Simulation summary

rev-vdW-DF2 gives the reaction SiHCl3* → SiHCl2* + Cl* on Si-terminated Mo3Si(110) precovered with 14.8 F per nm² (1.35 nm² cell) (remark: the layer has a lower arrangement that the search missed; the barrier may be too high, as the path starts above the reactants' lowest state; the surface itself rearranges; counts from the reactant's rearranged layer; the top may be too high, as its layer is in a higher form than the reactant's; may include a further rebuilding of the surface; a lower path may have been missed) a transition-state Cl–Si bond length for the bond being broken of 2.44 angstrom, an abs(ν_imag) at the TS, rigid slab of 57 cm-1, a transition-state net Bader charge of the adsorbate of -0.14 e and a zero-point energy correction to the forward activation energy of -0.01 eV.